Simulation summary

An O atom (bonded to 4 Zn; 3.12 Å from the defect) at an O vacancy holding one H (charge -1; as H on metal; the missing O was bonded to 4 Zn; nearest metals Zn at 1.8 Å, Zn at 1.8 Å, Zn at 2.0 Å, Zn at 2.2 Å and Ga at 3.1 Å) in amorphous Ga-Zn oxide (Ga:Zn = 1:2) was studied in r2SCAN meta-GGA (remark: such values missed their lab check; a learned potential made the glass; it may ionize in a larger cell; metals trap two of the electrons, and in HSE06 such forms are almost never as stable as charge +1), where its C_Q(¹⁷O) equals 1.87 MHz and its quadrupole asymmetry parameter η equals 0.22.

Within LAK on r²SCAN geometries, an O atom (bonded to 1 In, 1 Ga and 1 Zn; 2.66 Å from the defect) at interstitial H (charge -1; as H on metal; nearest metals Zn at 1.7 Å, Zn at 1.8 Å, Zn at 1.9 Å, Ga at 3.5 Å and In at 3.5 Å) in amorphous In-Ga-Zn oxide (In:Ga:Zn = 2:1:3) (remark: such values missed their lab check; a learned potential made the glass; usually not the lowest form at this charge; includes a lasting rearrangement of the glass) is found to have a C_Q(¹⁷O) of 4.74 MHz.

Within rev-vdW-DF2, the reaction Ru(acac)3* → Ru(CH3C(O)CHC(CH2)O)(acac)2* + H* on Ru(0001) precovered with 23.9 B per nm² (1.59 nm² cell, acac: acetylacetonate) (remark: the surface itself rearranges; the layer rearranges into a lower form than its reference; the search may have missed a lower arrangement of the layer) is found to have a r(C···H) of the scissile bond in the transition structure of 1.80 Å, an imaginary frequency of the transition state (magnitude, rigid slab) of 586 1/cm, a net Bader charge of the adsorbate at the transition state of -0.96 e and a ΔE<sub>ZPE</sub>‡ for the forward reaction of -0.17 eV.

The reaction O-H* + O-Sn(NMe2)3* → (O)2Sn(NMe2)2* + HNMe2 (later ligand exchange; following O-H* + Sn(NMe2)4 → O-Sn(NMe2)3* + HNMe2; the grafted Sn is bonded to two O of the surface) on hydroxylated monoclinic HfO<sub>2</sub>(-111) with 2.3 terminal and 2.3 bridging OH/nm² (1.31 nm² cell) was studied in transition-state theory on ωB97M-V//r²SCAN+rVV10 (remark: r2SCAN+rVV10 missed its lab check on barriers; the products lie above the transition state), where its common logarithm of the reaction rate constant over the barrier (s⁻¹) at T = 100 °C equals -6.6, its common logarithm of the reaction rate constant over the barrier (s⁻¹) at T = 200 °C equals -2.6, its common logarithm of the reaction rate constant over the barrier (s⁻¹) at T = 300 °C equals 0.0 and its common logarithm of the reaction rate constant over the barrier (s⁻¹) at T = 400 °C equals 1.9.

An O atom (bonded to 2 In and 2 Ga at 1.88 to 2.29 Å) in amorphous In-Ga-O with In:Ga = 3:1 (defect-free, quenched sample 6) was studied in r²SCAN with semicore states (remark: such values missed their lab check; a learned potential made the glass; the sign means little, as η is near 1), where its C_Q(¹⁷O) equals -2.71 MHz.

Within HSE06 on r²SCAN geometries, a Ga atom (bonded to 4 O; 3.27 Å from the defect) at an O vacancy holding one H (charge -1; as H on metal; the missing O was bonded to 4 In; nearest metals In at 2.0 Å, In at 2.2 Å, In at 2.4 Å, In at 2.6 Å and Ga at 3.4 Å) in amorphous In-Ga oxide (In:Ga = 2:1) (remark: such values missed their lab check; a learned potential made the glass; it may ionize in a larger cell; metals trap two of the electrons, and in HSE06 such forms are almost never as stable as charge +1; includes a lasting rearrangement of the glass) is found to have a ⁷¹Ga quadrupolar coupling constant C_Q of 22.9 MHz.

Within TASK, a Si vacancy near the SiO<sub>2</sub>/4H-SiC(1-100) interface (1.0 Å into the 4H-SiC from interface 1, at a site bonded to 3 C + 1 O) (remark: one site in one model; one charge is only metastable; includes a wider rearrangement of the stack; its rebonding leaves an atom further out short of a bond; not converged with the cell's size; the same calculation in HSE06 missed its lab check) is found to have a position of the -2/-3 charge transition level relative to the valence-band maximum of 4H-SiC of 3.49 eV and a position of the -3/-4 charge transition level relative to the valence-band maximum of 4H-SiC of 3.19 eV.

Within HSE06 on r²SCAN geometries, an O atom (bonded to 3 In and 1 Zn; 2.47 Å from the defect) at interstitial H (charge -1; as H on metal; nearest metals Zn at 1.7 Å, In at 1.9 Å, In at 2.2 Å, In at 2.8 Å and In at 3.2 Å) in amorphous phase of In-Ga-Zn-O with 3:1:2 cation stoichiometry (remark: such values missed their lab check; a learned potential made the glass; usually not the lowest form at this charge; the sign means little, as η is near 1) is found to have a C_Q(¹⁷O) of -2.30 MHz.

Within r2SCAN meta-GGA, a Ga atom (bonded to 4 O; 3.76 Å from the defect) at an O vacancy with one H 2.0 Å away (charge -1; as H on metal; the missing O was bonded to 3 In and 1 Ga; the metals nearest to the vacant site are Ga at 1.8 Å, In at 1.8 Å, In at 2.2 Å, In at 2.4 Å and Ga at 3.8 Å) in amorphous phase of In-Ga-Zn-O with 3:2:1 cation stoichiometry (remark: not checked against measurements; a learned potential made the glass; it may ionize in a larger cell; metals trap two of the electrons, and in HSE06 such forms are almost never as stable as charge +1; without the cell's charged background, about 0.2 eV higher per unit of positive charge; with the core hole its sign may differ) is found to have an initial-state Ga 1s core-level shift (CLS) from the mean Ga binding energy in the defect-free film of -0.02 eV and a ΔE<sub>B</sub>(Ga 1s, initial state) with respect to the same site in the defect-free cell of -0.15 eV.

An O atom (bonded to 2 In and 2 Zn; 2.96 Å from the defect) at an O vacancy holding two H (charge 0; as two H on metals; the missing O was bonded to 1 In and 2 Zn; nearest metals Zn at 1.9 Å, In at 2.1 Å, Zn at 2.1 Å, Zn at 2.8 Å and Zn at 3.0 Å) in amorphous phase of In-Ga-Zn-O with 5:1:6 cation stoichiometry was studied in HSE06 on r²SCAN geometries (remark: such values missed their lab check; a learned potential made the glass; includes a lasting rearrangement of the glass), where its C_Q(¹⁷O) equals 4.39 MHz.

Within HISS, the B interstitial (B<sub>i</sub>) in low quartz (SiO<sub>2</sub>) (net spin 0 μB at charge +1 and 1 μB at charge 0, in a metastable form at charge 0) (remark: one charge is never the lowest (negative U); this method missed its lab check) is found to have an ε(0/+) − E<sub>v</sub> of 7.50 eV and an E<sub>c</sub> − ε(0/+) of 1.47 eV.

The recoil ejection of Si from the surface of bare Si(111), with adatoms and rest atoms (2×2) (kick along the outward normal to the Si atom, which has 4 Si-Si bonds to the surface and is outermost, 1.54 nm² cell at 0 K) was studied in r²SCAN+rVV10 on r²SCAN geometries (remark: the same calculation in r2SCAN missed its lab check on differences between elements' cohesive energies), where its unrelaxed removal energy of neutral Si (all atoms fixed) equals 6.14 eV.

Within HSE06-D3(BJ)//r²SCAN+rVV10, the etch reaction AlF3(s) + CH3COOH(g) → AlF2(CH3COO)(g) + HF(g) of crystalline AlF<sub>3</sub> (space group R-3c) (remark: only r2SCAN+rVV10 has a lab check's verdict) is found to have an energy of the overall reaction per atom removed of 2.64 eV.

An ordered monolayer of the carboxylic acid C11H5F17O2 (R-COOH → RCOO* + ½ H2, R = 1H,1H,2H,2H-perfluorodecyl) on clean Ag(111) (2.32 molecules per nm², 1 per cell) was studied in optB88-vdW on rev-vdW-DF2 geometries (remark: not checked against measurements; noisy by about 0.05 eV), where its φ (uncoated substrate) equals 4.80 eV.

The 12 Zn atoms in amorphous phase of In-Ga-Zn-O with 1:4:1 cation stoichiometry (defect-free, quenched sample 3) was studied in r²SCAN with semicore states (remark: such values missed their lab check; a learned potential made the glass), where its average magnitude of the ⁶⁷Zn quadrupole coupling constant C_Q over all Zn atoms equals 23.9 MHz, its average absolute ⁶⁷Zn NQCC (C_Q) across the 9 sites bonded to 4 O atoms equals 24.7 MHz and its average absolute ⁶⁷Zn NQCC (C_Q) across the 3 sites bonded to 5 O atoms equals 21.5 MHz.

the first saddle point along the reaction coordinate for Si–O cleavage by HF<sub>2</sub>⁻ in water (SiO<sub>2</sub> modeled as a Si(OSiH<sub>3</sub>)(OH)<sub>2</sub>-OSiH<sub>3</sub> cluster) (2 further explicit waters, etchant at 1 mol/L, associative path; at this point: Si-F forms) was studied in B3LYP-D4/C-PCM, where its Si-O bond distance (bond to the leaving group) equals 1.680 Å, its magnitude of the imaginary frequency ν‡ equals 128 1/cm, its forming Si–F bond distance equals 2.167 Å and its angle between the forming bond and the leaving-group bond equals 178 degrees.

Within CCSD(T)//ωB97X-D3(BJ), the gas-phase proton-transfer reaction GeCl(NH<sub>2</sub>)<sub>3</sub> + NH<sub>3</sub> → Ge(NH<sub>2</sub>)<sub>4</sub> + HCl is found to have a molar reaction enthalpy Δ<sub>r</sub>H at T = 298 K of 56.8 kJ mol⁻¹.

Within r²SCAN with HSE06 band edges, a Rh substitutional on Hf (Rh<sub>Hf</sub>) in ordered Hf<sub>0.5</sub>Zr<sub>0.5</sub>O<sub>2</sub> (space group P2<sub>1</sub>, monoclinic) (an ordered alloy) (remark: a charge may not be stable; the carriers may be the host's own) is found to have a most positive stable charge state of 3 e.

Within HSE06 hybrid DFT, a Na substitutional on Ga (Na<sub>Ga</sub>) in monoclinic Ga<sub>2</sub>O<sub>3</sub> (on the Ga site with 6 O neighbours at a mean 2.00 Å, net spin 2 μB at charge +2 and 1 μB at charge +1) is found to have a configuration-coordinate difference ΔQ between the q = +2 and q = +1 equilibrium geometries of 2.43 amu^½ Å and a peak atomic displacement for the +2/+1 charge-state pair of 0.24 Å.

a near-interface Ge dangling bond with two Si and one Ge back-bonds at SiO<sub>2</sub> on strain-relaxed Si<sub>0.5</sub>Ge<sub>0.5</sub>(001) (0.5 Å into the Si0.5Ge0.5 from interface 2, total charge 0, reaction: Ge-H + H2O → Ge-OH + H2) was studied in HISS (remark: one path at one site in one model; not checked against measurements), where its IS energy vs. isolated neutral passivated site + H<sub>2</sub>O(g) equals -0.10 eV and its transition state (TS) energy with the non-interacting neutral passivated defect and H<sub>2</sub>O gas molecule as the reference equals 2.34 eV.

Within r²SCAN on r²SCAN+rVV10 geometries, a Ti atom (bonded to 4 I, and to 4 Mo of the surface) of intact adsorbed TiI4 on clean Mo(110) (coverage 0.89 per nm²) (remark: partly dissociated, with a bond stretched by over 18%; at best metastable, as a reacted form is lower) is found to have a Bader atomic charge q(Ti) in the electronic ground state of 1.14 e, a final-state Bader charge of Ti, including the core-hole charge of 0.77 e and an adsorbate's uptake of Bader electrons in response to core ionisation (overstates the charge transfer) of 1.26.

A Ga substitutional on Zr adjacent to a Ga substitutional on Zr (Ga<sub>Zr</sub>–Ga<sub>Zr</sub>) in monoclinic ZrO<sub>2</sub> (space group P2<sub>1</sub>/c, monoclinic) (charge -1, spin 1/2, about C1 symmetry, nucleus: Zr with 7 O at 2.03 to 2.29 Å, 2.2 Å from the atom with the most spin) was studied in PBEsol on HSE06 geometries (remark: this charge is never the stable one; the isotropic part lacks core polarization), where its ⁹¹Zr dipolar hyperfine term T (A∥ = a<sub>iso</sub> + 2T) equals -1.33 MHz.

The band of the Si-C stretch of CH3 bonded to Si (mixed with the symmetric Si-N stretch of NH bonded to two Si; one mode per cell) at the reacting site after the step N-H* + SiMe3Cl → N-SiMe3* + HCl on NH<sub>2</sub>/NH-terminated β-Si<sub>3</sub>N<sub>4</sub>(0001) (6.0 NH<sub>2</sub> nm⁻², 6.0 NH nm⁻²) (1.5 nm² cell) was studied in GGA-PBEsol (remark: not checked against measurements; the product may have lower forms; less sure, as it couples to atoms that were held), where its I<sub>IR</sub> per cell (E ⊥ surface) equals 0.1 km/mol.

C interstitial at the Si-core Lomer dislocation in SiC (space group F-43m, cubic) (Burgers vector 1/2⟨110⟩, line along ⟨110⟩, glide plane (001), core structure: 5/7 ring, one defect per 12.3 Å of line) was studied in dielectric-dependent r²SCAN hybrid on r²SCAN geometries (remark: the same calculation in r2SCAN missed its lab check in Si; the crystal between the cell's cores is strongly sheared), where its dislocation binding energy of the defect with charge +1, positive if attractive equals 4.06 eV.